melt-quenched amorphous InGaZnO4 (quench rate 3 K/ps), Zn atom (with a share of the trapped electrons; neighbours O at 1.89 and 1.95 Å; nearest metal Ga at 2.34 Å; 2.74 Å from the defect) at interstitial H (charge -1; as a hydroxyl; nearest metals Ga at 2.4 Å, Zn at 2.5 Å, Ga at 2.5 Å, Zn at 2.7 Å and Zn at 2.8 Å); r2SCAN ΔSCF (remark: not checked against measurements; a learned potential made the glass; it may ionize in a larger cell; metals trap two of the electrons, and in HSE06 such forms are almost never as stable as charge +1; includes a lasting rearrangement of the glass; without the cell's charged background, about 0.2 eV higher per unit of positive charge); XPS chemical shift ΔEb of the Zn 2p level relative to its mean in the defect-free film -0.18 eV